First-principles data

Crystal; Symmetry; Method; Splitting of the top two valence bands [eV]
C16H12O5; No. 2; r2SCAN+rVV10; 0.20